Calculated properties

GGA-PBE gives a nanosheet of tungsten ditelluride an electron affinity χ of 3.62 eV.
LAK gives a nanosheet of BiSrO₂F an electron affinity χ of 2.90 eV.
GGA-PBEsol predicts that a nanosheet of BiSbSe₃ has an electron affinity χ of 5.16 eV.
r2SCAN+rVV10 predicts that a nanosheet of boron antimonide has an electron affinity χ of 4.23 eV.